cubic KMnF3: calculated and measured properties

C44: calculated: r2SCANh 25.8 GPa; DFT (PBE) 22.68 GPa; SCAN 23.3 GPa; DFT (LDA) 23.3 GPa; DFT (r2SCAN) 25.1 GPa; DFT (PBEsol) 21.37 GPa; HSEsol 25.4 GPa; r2SCAN+D4 25.1 GPa; hybrid DFT (HSE06) 25.5 GPa; AM05 23.9 GPa; vdW-DF-cx 24.4 GPa; B3LYP 25 GPa; revPBE+D3 23.6 GPa; PBE0 25.5 GPa | measured: 25.6 GPa (cubic, single crystal, Brillouin scattering); 27.27 GPa (perovskite, 293 K, sound velocity)
Poisson's ratio: calculated: LAK 0.31; DFT (PBEsol) 0.321; DFT (LDA) 0.335; MS2 0.313; RPBE 0.297; B3LYP 0.303; PET-OMat-S+D3(BJ) (machine-learned potential) 0.302; SevenNet-0 (machine-learned potential) 0.291; PBE+D3 0.309; DFT (PBE) 0.31; hybrid DFT (HSE06) 0.301; r2SCAN+U 0.3; PBE0 0.301; revTPSS 0.304 | measured: 0.294 (perovskite, single crystal, 298 K, Hill average of single-crystal constants, ultrasonic pulse)
Transverse speed of sound: calculated: DFT (PBE) 2.846 km/s; r2SCAN+U 3.05 km/s; PET-OMat-S+D3(BJ) (machine-learned potential) 2.991 km/s; DFT (PBEsol) 2.851 km/s; SevenNet-0 (machine-learned potential) 2.864 km/s; PET-OMat-S (machine-learned potential) 2.954 km/s; DFT (r2SCAN) 3.022 km/s | measured: 3.014 km/s (perovskite, single crystal, 298 K, Hill average of single-crystal constants, ultrasonic pulse)